Calculated properties

HSE06 gives the (110) surface of FeAlO4 [I41md] (8.7 Å film) (remark: not the ground state) a theoretical energy band gap of 1.23 eV.